Formula	Symmetry	System	Theory	Result
hexagonal niobium diboride	-	-2.4% isotropic strain within the (0001) plane	optB88-vdW	atomic volume 9.2 Å3/atom
BeZn4S5	I-4m2	-	DFT-PBE	E_form -0.84 eV atom⁻¹
indium gallium phosphide InGa5P6	P3m1	-	DFT (r2SCAN)	lattice parameter a 3.891 Å; c 19.32 Å; volumetric mass density 4.258 g/cm^3; average nearest-neighbour interatomic distance 2.376 Å; minimum first-shell distance around In 2.470 Å; longest In bond length in the first coordination shell 2.547 Å
ordered InAs0.5Sb0.5	P3m1	+3% biaxial strain parallel to (0001), zero out-of-plane strain	DFT-PBE	strain energy 17.18 meV per atom; mean in-plane normal stress in the tension-positive convention 2.590 GPa